Computed values

Crystal  Case  Theory  Remark  E$_{ads}$ − E$_{ads}$(clean surface), positive if weaker [eV]
CH$_{3}$O on Ru(10-15) precovered with C7H11 (2,4-dimethylpentadienyl) at 1.2 per nm²  1.69 nm² cell, dmpd: 2,4-dimethylpentadienyl  rev-vdW-DF2  this method missed its lab check on clean surfaces; the clean surface's cell may differ in width  0.13